At the r2SCAN on r2SCAN+rVV10 geometries level, hexagonal 2H-WSe2 (P63/mmc) with W sites 4.17% occupied by Tc (6.7×10²⁰ dopants/cm³) (bulk layered crystal, periodic array of neutral dopants, at the undoped r2SCAN+rVV10 lattice, site symmetry mm2, no spin-orbit coupling) (remark: not checked against measurements; another form is close in energy, and other methods may prefer it) shows an energy of the conduction valley at 0.25 of the way from K to H relative to the band edge (undoped host) of 0.255 eV, a change on doping in the energy of the conduction valley at 0.25 of the way from K to H relative to the band edge of 0.018 eV, a depth of the valence valley at K below the valence band edge (undoped host) of 0.224 eV and a change on doping in the depth of the valence valley at K below the valence band edge of -0.013 eV. According to LAK on r2SCAN+rVV10 geometries, hexagonal 2H-WSe2 (P63/mmc) with Se sites 2.08% occupied by Si (6.7×10²⁰ dopants/cm³) (bulk layered crystal, periodic array of neutral dopants, at the undoped r2SCAN+rVV10 lattice, no spin-orbit coupling) (remark: not checked against measurements) has an energy of the conduction valley at 0.25 of the way from K to H relative to the band edge (undoped host) of 0.262 eV, a change on doping in the energy of the conduction valley at 0.25 of the way from K to H relative to the band edge of -0.024 eV, a depth of the valence valley at K below the valence band edge (undoped host) of 0.222 eV and a change on doping in the depth of the valence valley at K below the valence band edge of -0.131 eV.